DFT results

With r²SCAN, we obtain for monoclinic Li₂ZnIn₂Se₄S (Cm) an aggregate shear-wave velocity V_S of 2.031 km s⁻¹ and a Θ_D (elastic) of 231.9 K.
Calculations on tetragonal Ba₂PbSrO₄ (P4/mmm) with GGA-PBEsol yield an aggregate shear-wave velocity V_S of 2.474 km s⁻¹ and a Θ_D (elastic) of 308.4 K.
Calculations on LaGaSe2 (Pmn21) with r²SCAN yield an average volume per atom of 25.1 Å^3/atom.
With LDA (VWN), we obtain for tetragonal CuTl₃P₂Te₂ (P4̄m2) a computed band gap of 0.00 eV.
With GGA-PBEsol, we obtain for CsNaMg2AsP (Imm2) a harmonic mean of the directional hole effective masses of 0.622 m_e, an isotropic shear modulus μ (Hill approximation) of 12.32 GPa, a VRH Young's modulus of 31.18 GPa, a highest phonon frequency at q = 0 for the cell used in the calculation of 359.2 cm-1, a CsNaMg₂P₂–CsNaMg₂As₂ mixing energy (P4mm endmembers as reference) of 1.212 meV/atom and a VRH Poisson's ratio of 0.266.
With HISS, we obtain for tetragonal Zn₂SnPbSb₄ (I4̄) an average volume per atom of 31.7 Å^3/atom.
With r²SCAN+SOC, we obtain for tetragonal FrGe₂F₅ (I4/mmm) a harmonic mean of the directional hole effective masses of 0.605 m_e.
With r²SCAN, we obtain for trigonal In₄GaAlP₆ (P3m1) a m_e* of 0.14 m_e.
Calculations on orthorhombic NbMo₅ (Cmmm) with HSE yield a compression modulus of 271 GPa.
Calculations on Li2CuBi (F-43m) with PET-OMat-S (machine-learned potential) yield a lowest zone-centre optic mode frequency (negative when imaginary) of 104.0 cm-1.
Calculations on tetragonal MoRu₂Ag (P4/mmm) with GGA-PBEsol yield a ρ_0λ averaged over transport directions of 5.429 10⁻¹⁶ Ω m², a (ρλ)_ab of 4.448 10⁻¹⁶ Ω m², a ρ_0λ along c of 9.715 10⁻¹⁶ Ω m², a VRH Poisson's ratio of 0.335, a speed of sound (longitudinal, polycrystalline) of 5.415 km s⁻¹ and an aggregate shear-wave velocity V_S of 2.697 km s⁻¹.
With SevenNet-0 (machine-learned potential), we obtain for monoclinic WIrCuAl₃ (P2/m) (remark: doubtful: it relaxed to a cell whose proportions differ from the given one's by over 8%) an isotropic shear modulus μ (Hill approximation) of 45.12 GPa, a VRH Young's modulus of 121.5 GPa, a VRH Poisson's ratio of 0.346, a speed of sound (longitudinal, polycrystalline) of 4.781 km s⁻¹, an aggregate shear-wave velocity V_S of 2.320 km s⁻¹ and a Θ_D (elastic) of 300.8 K.
Calculations on tetragonal Ga₂AlBN₄ (P4̄2m) with mBJ yield a m_e* of 0.32 m_e.
With GGA-PBEsol, we obtain for orthorhombic MgCd₂ZnTe₄ (Pmm2) (remark: doubtful) a static dielectric constant of 10.6.
With LDA, we obtain for tetragonal MoCo₄ (I4/m) (remark: doubtful: it includes the strain energy of another functional's geometry) a formation enthalpy of 0.03 eV per atom.
Calculations on trigonal RuCuAl₄ (P3m1) with MS-B86bl yield a near-Fermi-level density of states (DOS, window half-width ≈ 0.2 eV) of 0.543 states/eV per atom.
Calculations on tetragonal SrTiPt₂Ga (I4̄m2) with PET-OMAD-S (machine-learned potential) yield a lowest zone-centre optic mode frequency (negative when imaginary) of 93.40 cm-1.
With GGA-PBEsol, we obtain for Ta3MoSiP3 (Amm2) a compression modulus of 209 GPa.
With vdW-DF-cx, we obtain for tetragonal NbTiGe (I4/mmm) a computed band gap of 0.00 eV.
Calculations on PdNiAs (P-62m) with HSE yield a near-Fermi-level density of states (DOS, window half-width ≈ 0.4 eV) of 0.351 states/eV per atom.
With r²SCAN, we obtain for pyroxene-type BiGaO₃ (+2.4% axial strain in the [001] direction) a computed E_g (direct) of 2.433 eV.
Calculations on monoclinic LuPd₂Au (C2/m) with PET-OMat-S (machine-learned potential) yield an average volume per atom of 17.5 Å^3/atom.
Calculations on triclinic Hg₆S₂Te₃Se (P1) with HSE (remark: doubtful: it includes the strain energy of another functional's geometry) yield a Hg₃SSe₂–Hg₃STe₂ mixing energy (Cmc21 endmembers as reference) of 3.579 meV/atom.
With GGA-PBEsol, we obtain for MgCdZn3Se5 (Imm2) a m_e* of 0.10 m_e.